Calculated properties

crystal & space group & theory & result \\
\hline
Hg$_{2}$GeO$_{4}$ & #68 & r²SCAN+rVV10 & formation energy -1.00 eV/atom \\
H3CO–Si(O)(O)–Si–H dimers at −1% strain & - & DFT (PBE) & strain and steric energy 0.73 eV per dimer; ionization potential 3.95 eV \\
NaLiWO$_{4}$ (sodium lithium tungsten oxide) & #91 & DFT (r2SCAN) & formation energy -2.36 eV/atom \\
Au$_{3}$I$_{2}$Br & #67 & r²SCAN+rVV10 & V/N 30.4 A^3/atom \\
CaZn$_{25}$S$_{26}$ (calcium zinc sulfide) & #146 & DFT (r2SCAN) & ρ$_{calc}$ 4.02 g cm⁻³; E$_{coh}$ 3.24 eV/atom \\
Be$_{2}$AsI & #122 & HSE06+D3 & V/N 19.7 A^3/atom \\
Ag3Mg2TaO6 & P6322 & DFT (r2SCAN) & V/N 12.9 A^3/atom \\
Si(001) slab with an additional 3 N and 2 H (model 411789) & - & PBEsol & E$_{rel}$ (start = 0) -0.65 eV \\